Computed values

formula, space group, case, method, remark, result
thortveitite-type Sc2Ge2O7, -, -, HSE06, -, calculated Eg 6.34 eV
NaPd3H4, Pbam, (010) surface, r2SCAN, -, surface energy γ 0.62 J/m²
Zr2Co6B, Fm-3m, (111) surface, r2SCAN, -, WF 4.56 eV
ThIr3B, Pm-3m, -, r2SCAN, -, G-modulus 58 GPa; Young's modulus (Y) 161 GPa
Li2In4AlAs3Se4, Cmc2_1, -, r²SCAN+rVV10, -, ΔHf -0.78 eV atom⁻¹
Be5SiAs2Se4, P-4m2, -, r²SCAN+rVV10, -, ΔHf -0.72 eV atom⁻¹
RbBa2TiO4F, I4/mcm, -, r2SCAN, without LO-TO splitting, maximum zone-center phonon frequency (no LO-TO splitting) 751 cm⁻¹
PbSn2O6, Pbcn, -, r2SCAN, -, bulk elastic modulus 171 GPa
Sn2Sb, I41/amd, -, r²SCAN+rVV10, -, density 7.18 g/cc; energy relative to competing phases 68 meV/atom; cohesive energy per atom 3.18 eV atom⁻¹; DOS at EF 0.49 per eV per atom
AgAlSnSe4, I-4, (121) surface, r²SCAN+rVV10, -, surface energy γ 0.59 J/m²
CaCN2, R-3m, -, DD-r²SCANH, -, difference between the lowest direct and fundamental band gaps (E_dir − Eg) in DD-r2SCANH 0.79 eV
monazite-type PrVO4, -, -, r²SCAN+U, -, bulk elastic modulus 111 GPa
KLuMg6Se2S6, P-3m1, -, r2SCAN, -, ΔHf -1.71 eV atom⁻¹
Mg3Al4N6, P-3m1, -, G0W0@r²SCAN, -, calculated minimum direct band gap (G0W0+SOC) 2.23 eV; calculated offset of the smallest direct gap above the band gap in G0W0 with SOC 0.00 eV
V4Mo, R-3m, -, r2SCAN, -, ΔHf -0.07 eV atom⁻¹
hexagonal Sb2Te, -, -, "r²SCAN+rVV10, quasi-harmonic to first order", -, "r²SCAN mean coefficient of linear thermal expansion (CLTE) between 300 and 1000 K 14.7 10⁻⁶/K; r2SCAN thermal pressure coefficient at 300 K 1.36 MPa/K; r2SCAN-calculated mean Grüneisen constant at 300 K 1.06; vdW-corrected r2SCAN CLTE at T = 300 K, averaged over the three axes 14.7 10⁻⁶/K"
MnCu, P4/nmm, -, "r²SCAN, Reuss's bound at 300 K", -, r2SCAN Reuss-averaged bulk modulus at 300 K 106.4 GPa
Rb2HgGe, Cmcm, -, HSE06, -, calculated minimum vertical gap between the valence and conduction bands 0.56 eV
BiRe4S8Br2, P-1, -, vdW-DF-cx, -, density 6.93 g/cc; energy relative to competing phases 45 meV/atom
PbMnSBr2, Cmcm, -, r²SCAN+U+rVV10, -, G-modulus 20 GPa; Young's modulus (Y) 50 GPa
ScIr2In, Fm-3m, (210) surface, r2SCAN, -, WF 3.84 eV
Ga3Ge3RuSi2AsO8, R3, -, r2SCAN, -, density 5.13 g/cc; energy relative to competing phases 366 meV/atom; cohesive energy per atom 4.90 eV atom⁻¹
Zn4P2Te, Fd-3m, -, r²SCAN+rVV10, -, density 5.16 g/cc; energy relative to competing phases 83 meV/atom; cohesive energy per atom 2.59 eV atom⁻¹
Ba4ScSnSb2O12, R-3m, -, PBEsol, -, mean atomic volume 14.2 Å3/atom